Computed values

| Formula | Case | Theory | Remark | Result |
|---|---|---|---|---|
| As on S's site in free-standing monolayer 2H-WS2 | - | dielectric-dependent range-separated hybrid r²SCAN | - | equilibrium charge state at midgap -1 e; upper end of the range of stable charges 1 e; most negative stable charge state -1 e |
| *CH2C(O)CHCCHC + *O → *CHC(O)CHCCHC + *OH on Ru(0001) | - | r²SCAN+rVV10//rev-vdW-DF2 | not checked against measurements | reaction energy with each species adsorbed separately 1.00 eV |
| gas-phase ion-pair formation e⁻ + ZrCl3(NEt2) → ZrCl3⁻ + NEt2⁺ (rearranged) + e⁻ | - | PBE0-D3(BJ)//ωB97X-D3(BJ) | not checked against measurements; a ground state's spin is unsure | thermochemical reaction threshold ΔE(0 K) 7.66 eV |
| the gas-phase dissociative electron attachment e⁻ + SnH2Cl2 → SnH2Cl⁻ + Cl | - | CCSD(T)//ωB97X-D3(BJ) | not checked against measurements | thermochemical reaction threshold ΔE(0 K) 1.32 eV |
| gas-phase dissociation tBu⁺ → CMe2 + CH3⁺ | parent molecule: tert-butyl radical | ωB97M-V//ωB97X-D3(BJ) | not checked against measurements; a ground state's spin is unsure | energy change on dissociation at 0 K 7.07 eV |
| rearranged form of fluorinated rutile TiO2(110), with terminal F and bridging F, after replacing 5.2 O per nm² by 2 F each | cell area 1.15 nm² | r²SCAN+rVV10 | a rebuilt layer, which a real surface needn't reach; sensitive to the slab's thickness | vacuum-level shift ΔE_vac from the unmodified surface, with the slab-interior potential as reference 0.41 eV |
| reaction Cu(acac)2* → Cu(CH3C(O)CHC(CH2)O)(acac)* + H* on Al-terminated θ-CuAl2(001) precovered with 5.5 CH3 per nm² | 1.83 nm² cell, acac: acetylacetonate | harmonic transition-state theory on rev-vdW-DF2 | this method missed its lab check on clean surfaces' barriers; the surface itself rearranges; the layer rearranges into a higher form than its reference, and a lower one may exist; may be too fast, as any rise to the separated fragments isn't counted | log10 of the reactive sticking coefficient at 300 °C, neglecting site blocking by the layer 0.0 |
| amorphous In-Ga-Zn oxide (In:Ga:Zn = 1:2:1) | O atom (bonded to 2 In and 1 Zn; 2.61 Å from the defect) at interstitial H (charge +1; as a hydroxyl; nearest metals Zn at 2.5 Å, Zn at 2.5 Å, Zn at 2.5 Å, Ga at 3.2 Å and Ga at 3.2 Å) | DFT (r2SCAN) | such values missed their lab check; a learned potential made the glass | oxygen-17 quadrupolar coupling C_Q 5.70 MHz; asymmetry parameter η of the electric field gradient tensor 0.15 |